Computed values

According to PET-OMAD-S (machine-learned potential), ZnInAlSeS3 [P1] has a bulk modulus of 40 GPa.

At the HSE06 level, Ba2C2Te [C2/m, No. 12] shows a bulk modulus of 34 GPa.

According to SevenNet-0 (machine-learned potential), Hf2ZrCu [P4/mmm] has a bulk modulus of 123 GPa.

At the PBEsol level, Ba2ZnAl7 [P-4m2, No. 115] shows a bulk modulus of 56 GPa.

At the PBEsol level, MgLaPd2 [P4/mmm, No. 123] shows a bulk modulus of 85 GPa.

According to optB88-vdW, ZrWS3Te [P3m1, No. 156] has a bulk modulus of 40 GPa.

According to PBEsol, Cu2ZnSiS2Se2 [C2, No. 5] has a bulk modulus of 82 GPa.

According to PET-OMat-S (machine-learned potential), Be2Ge2PBi2As [P1] has a bulk modulus of 56 GPa.

At the PBEsol level, CsPOBrCl3 [P1, No. 1] shows a bulk modulus of 7 GPa.

According to HSE06, Ru4Al3Ge [Pmmm, No. 47] has a bulk modulus of 234 GPa.

At the MACE-MPA-0 (machine-learned potential) level, CaAcGaO4 [I4mm, No. 107] shows a bulk modulus of 131 GPa.

According to MACE-MPA-0 (machine-learned potential), Y6Pb3O2 [I4/mmm, No. 139] has a bulk modulus of 55 GPa.

According to PBEsol, TaNbMoP3 [R3, No. 146] has a bulk modulus of 216 GPa.

At the PBEsol level, Sr2CuAl [R3m, No. 160] shows a bulk modulus of 20 GPa.

At the PET-OMAD-S (machine-learned potential) level, ScIrCu [Cmcm, No. 63] shows a bulk modulus of 150 GPa.

At the PET-OMAD-S (machine-learned potential) level, ordered Si0.25Sn0.75O2 [C2/m, No. 12] shows a bulk modulus of 202 GPa.